Simulation summary

CHF3 adsorbed on hydroxylated monoclinic ZrO2(-111), with 4.5 bridging OH per nm² (coverage 0.75 per nm², intact) was studied in r2SCAN+rVV10 (remark: not checked against measurements), where its adsorption energy, defined as E(adsorbate/surface) − E(surface) − E(free adsorbate) equals -0.62 eV.

CF3C(O)2CHC(O)O* → CF3C(O)2CHCO* + O* on Cu(111) was studied in harmonic transition-state theory on optB88-vdW//rev-vdW-DF2 (remark: the same calculation in rev-vdW-DF2 missed its lab check on barriers), where its 200 °C forward rate constant, log10(k/s⁻¹) equals 6.2, its 300 °C forward rate constant, log10(k/s⁻¹) equals 7.5, its 400 °C forward rate constant, log10(k/s⁻¹) equals 8.4 and its common logarithm of the rate constant of the back reaction in s⁻¹ per site, at 300 °C and unit coverages equals 8.6.

orthorhombic Zn3Lu (Pnma, orthorhombic) (r²SCAN meta-GGA geometry, axes labelled c, a, b from longest to shortest) was studied in r2SCAN+SOC + Boltzmann transport with a constant mean free path (remark: the same calculation in r2SCAN missed its lab check; a component's sign depends on the scattering that is assumed), where its ordinary Hall coefficient for B ∥ a and ωcτ ≪ 1 at 295 K (RH < 0 for electrons) equals 2.67 ×10⁻¹⁰ m³/C, its initial slope dρ_H/dB of the ordinary Hall resistivity for B ∥ b at 295 K (negative if electron-like) equals -0.173 ×10⁻¹⁰ m³/C, its low-field ordinary RH (295 K, H ∥ c) equals 6.09 ×10⁻¹⁰ m³/C and its ordinary Hall coefficient R0 in the weak-field limit at 295 K, averaged over directions (negative for electron-like carriers) equals 2.86 ×10⁻¹⁰ m³/C.

HfO2 in the tetragonal P42/nmc structure with Er replacing 6.25% of the cations, charge-balanced by vacancies on 1.56% of the O sites (fully relaxed, single Hf30Er2O63 SQS) was studied in HSE06 on r2SCAN+rVV10 geometries (remark: the same calculation in r2SCAN+rVV10 missed its lab check), where its relative energy (polar Pca2_1 phase = 0) equals 39.7 meV per formula unit.

Within ωB97M-V/SMD//B3LYP-D4, aqueous-phase Si–N bond breaking by H3PO4 in silicon nitride modeled by the Si(OH)2F-NHSiH3 cluster (associative attack at 1 molar etchant, with 3 more water molecules included explicitly) (remark: this method missed its lab check; ωB97M-V's Si-N barriers are far below those from measured etch rates) is found to have a largest free energy barrier at 25 °C measured from the reactants or any preceding minimum of 36.2 kJ mol⁻¹, a base-10 logarithm of the per-bond Eyring rate in s⁻¹ at 25 °C and an etchant concentration of 1 mol L⁻¹ of 6.5 and an Eyring log(k2/M⁻¹ s⁻¹) per bond at 25 °C and infinite dilution of 6.5.

Within optB88-vdW//rev-vdW-DF2, adsorbed SiICH2CHCH2 on Si-terminated CoSi2(111) (remark: the same calculation in rev-vdW-DF2 missed its lab check) is found to have a formation energy w.r.t. CH4(g) + SiH4(g) + HI(g) + H2(g) of 0.97 eV.

The reaction RuCp2 → C10H9Ru* + H* (by C-H scission, on the surface's metal atoms; RuCp2 = bis(cyclopentadienyl)ruthenium) at a full inhibitor layer of acetic acid (bound by AcOH → C2H3O2* + ½ H2; 5.6 per nm²) on bare TiN(100) (1.78 nm² cell, gas at 10 Pa) was studied in transition-state theory on optB88-vdW//r2SCAN+rVV10 (remark: not checked against measurements; from a constrained structure, not a true saddle; with estimated vibrations), where its log10(k/s⁻¹) from the adsorbed state at 250 °C equals -33.4.

a freestanding (100)-oriented antipolar Pbca HfO2 thin film with a thickness of 6 cation layers (1 oxygen per 26 Å² of each face exchanged for 2 chlorine apiece, indices for lattice parameters 10.0, 5.2 and 5.0 Å) was studied in r2SCAN+rVV10 (remark: not checked against measurements), where its average bond length of 2-fold coordinated surface Cl equals 2.60 angstrom, its mean Bader charge of 2-coordinate chlorine at the surface equals -0.63 e, its average bond length of 2-fold coordinated surface O equals 1.91 angstrom, its mean Bader charge of 2-coordinate oxygen at the surface equals -1.15 e, its average bond length of 4-fold coordinated surface O equals 2.17 angstrom and its mean Bader charge of 4-coordinate oxygen at the surface equals -1.35 e.